Simulation summary

When Zr2RuGe2 (P4/mbm) is calculated with BEEF-vdW, the volume is 17.8 Å3/atom.